First-principles data

Within r2SCAN, ZnTe (F-43m) with I on 1.56% of the Te sites (2.8×10²⁰ cm⁻³) (periodic array of neutral dopants, at the undoped r2SCAN+rVV10 lattice) (remark: the same calculation in HSE06 missed its lab check) is found to have a SOC-induced change in the optical effective mass (undoped host, rigid-band approximation, same electron concentration) of 1 %.

Within rev-vdW-DF2//r2SCAN+rVV10, C5H5N on a pristine NiO(100) surface (molecular adsorbate, areal density 0.73 nm⁻²) (remark: not checked against measurements; no Hubbard U) is found to have an adsorption energy (negative if bound) of -1.21 eV.

Within RPBE//rev-vdW-DF2, the reaction Ru(CH3)Cp(CO)2* → RuCp(CO)2* + CH3* on Ru(0001) precovered with 1.9 (Cp) per nm² (1.59 nm² surface supercell) (remark: the reactant is unbound in this method, so this means little) is found to have a transition-state energy relative to the adsorbed reactant of 0.65 eV.

Within r2SCAN ΔSCF on r2SCAN+rVV10 geometries, an F atom (bonded to 3 Ta of the surface; one of 4 alike) of reacted hexafluorobutadiene (split into 4 × F (on Ta) and C4F2 (on Ta)) on bare Ta(110) (coverage 0.81 per nm²) (remark: its lab check passed, but had no case like this; other products may be lower) is found to have a F 1s binding energy (referenced to the Fermi level, calibrated to one measured line) of 685.31 eV.

Within r2SCAN, Hf on Si's site in ZrSiO4 (space group I41/amd) (remark: this charge state isn't settled) is found to have a Q_Bader(Hf), q = +3 of 2.63 e and a Q_Bader(Hf), q = 0 of 2.55 e.

One Ne atom in Al₂SiO₅ with an amorphous structure (at one cell's bottleneck, in a ring of 4 Al, 2 Si and 6 O atoms, centred 1.86 Å from the nearest atom of the undisturbed glass, closest contact Ne to O 2.25 Å) was studied in transition-state theory on r2SCAN+rVV10 (remark: not checked against measurements; a learned potential made the glass; uncertain by an order of magnitude or more; a real film may be far more permeable), where its log10 P at 25 °C for that cell (dilute-gas permeability P in mol/(m·s·Pa)) equals -41.6, its log10 P at 200 °C for that cell (dilute-gas permeability P in mol/(m·s·Pa)) equals -31.4, its log10 P at 400 °C for that cell (dilute-gas permeability P in mol/(m·s·Pa)) equals -26.2 and its log10 P at 900 °C for that cell (dilute-gas permeability P in mol/(m·s·Pa)) equals -21.0.

Within PBEsol, diffusion of the interstitial H along the Σ5 (210)[001] symmetric tilt grain boundary in diamond-cubic Si (in the 0 charge state) (remark: not checked against measurements; a filled level lies in the conduction band, so the defect's own charge may not be the cell's) is found to have an energy of segregation of the defect from the Si bulk (negative when exothermic) of -0.29 eV.

the gas-phase formation of PH₂SiHCl₂ and HCl from SiHCl₃ and PH₃ by protonolysis was studied in transition-state theory with Eckart tunneling on PW6B95-D3(BJ)//ωB97X-D3(BJ) (remark: the same calculation in ωB97M-V missed its lab check on rates), where its decadic logarithm of the reaction rate constant in cm³ per molecule per second at 100 °C in the high-pressure limit equals -35.2, its decadic logarithm of the reaction rate constant in cm³ per molecule per second at 200 °C in the high-pressure limit equals -30.5, its decadic logarithm of the reaction rate constant in cm³ per molecule per second at 300 °C in the high-pressure limit equals -27.4 and its decadic logarithm of the reaction rate constant in cm³ per molecule per second at 400 °C in the high-pressure limit equals -25.2.

the SiH₃CH₃* → CH₃* + SiH₃* step on the Ni/Si-terminated NiSi(010) slab (bulk axes ordered b < a < c) was studied in harmonic transition-state theory on optB88-vdW//rev-vdW-DF2 (remark: the same calculation in rev-vdW-DF2 missed its lab check on barriers), where its log10(k_f/s⁻¹) at 200 °C equals 1.9, its log10(k_f/s⁻¹) at 300 °C equals 3.7, its log10(k_f/s⁻¹) at 400 °C equals 5.0 and its log10 of the reaction probability per gas-surface collision at 300 °C equals -6.2.

A Si dangling bond (backed by three Si, a centre of the Pb family) near the interface of SiO₂ on Si₀.₇₅Ge₀.₂₅(110) pseudomorphic to Si (0.9 Å into the Si0.75Ge0.25 from interface 1, total charge 0, reaction: Si-H → bare Si + H on a nearby anion) was studied in HSE06 (remark: one path at one site in one model; this method missed its lab check), where its barrier for the forward reaction equals 2.05 eV, its reverse activation energy equals 0.04 eV and its reaction energy, ΔE equals 2.02 eV.

Within RPBE//rev-vdW-DF2, the surface reaction Si₃H₈(ad) → SiH₃SiH₂SiH₂(ad) + H(ad) on the Si termination of C54-TiSi₂(111) in the presence of 15.4 preadsorbed F atoms per nm² (1.36 nm² surface supercell) (remark: the surface itself rearranges; the layer rearranges into a lower form than its reference; an adsorbed state may be short-lived; it may split as it lands; the layer has a lower arrangement that the search missed; counts from the reactant's rearranged layer; may include a further rebuilding of the surface; the reactant is unbound in this method, so this means little) is found to have a transition-state energy relative to the adsorbed reactant of 2.26 eV.

Within HSE06 on r2SCAN geometries, Si (Fd-3m) doped with 0.781 at.% substitutional Se (3.9×10²⁰ cm⁻³) (neutral dopants arranged periodically, fixed undoped r2SCAN cell, without spin-orbit interaction) (remark: not checked against measurements) is found to have a calculated undoped band-gap energy E_g0 of 1.143 eV.